Simulation summary

MgCdSSe(1 1 0) surface (space group Pmn21), 10.8 Å film by r²SCAN => EA 3.8 eV